Calculated properties

At the r²SCAN level, F(O)-V(Al) in alpha-aluminium oxide (space group R-3c) (charge -2) (remark: such values missed their lab check, which had only other elements) shows an Al 2p initial-state CLS (binding-energy scale, perfect-crystal reference) of one atom at a distance of 0.9 Å from the defect centre of -0.71 eV, an Al 2p initial-state CLS (binding-energy scale, perfect-crystal reference) of one atom at a distance of 2.8 Å from the defect centre of -0.05 eV, an Al 2p initial-state CLS (binding-energy scale, perfect-crystal reference) of one atom at a distance of 3.7 Å from the defect centre of -0.80 eV, an Al 2p initial-state CLS (binding-energy scale, perfect-crystal reference) of one atom at a distance of 4.2 Å from the defect centre of -0.21 eV, an Al 2p initial-state CLS (binding-energy scale, perfect-crystal reference) of one atom at a distance of 5.2 Å from the defect centre of -1.38 eV and an Al 2p initial-state CLS (binding-energy scale, perfect-crystal reference) of one atom at a distance of 5.7 Å from the defect centre of -0.96 eV. According to r²SCAN, Mg on Al's site in wurtzite AlN (space group P63mc) (charge -1) (remark: such values missed their lab check, which had only other elements) has an Al 2p ΔBE (initial state, defective minus perfect crystal, 11-atom average at 3.1 Å from the defect center) of -0.60 eV.